the study of adsorption in HSE06 (starting from r2SCAN's structures) predicts that the (010) surface of Ti2B3 [Cmcm] has an energy of hydrogen adsorption with the Heyd–Scuseria–Ernzerhof (HSE06) functional of -0.856 eV, a CO adsorption energy (HSE06) of -3.98 eV and a ΔE_ads(H) − ΔE_ads(CO) (HSE06) of 3.12 eV.

r2SCAN+rVV10 gives Tl2Mg3Cl8 [C2/m] a mass per unit volume of 3.65 g cm⁻³, an energy above the lowest-energy combination of other phases of 40 meV per atom and a cohesion energy of 3.49 eV per atom.

HSE06, as a correction to r2SCAN+rVV10 gives the (0 0 1) facet of MgHg2CdTe4 [I-42m, no. 121] an IP (HSE06) of 5.53 eV and an electron affinity χ calculated with HSE06 of 4.42 eV.

HSE06 predicts that Li2SiO3 [Cmc21, no. 36] has a calculated smallest valence-to-conduction band separation at the same k-point of 7.55 eV.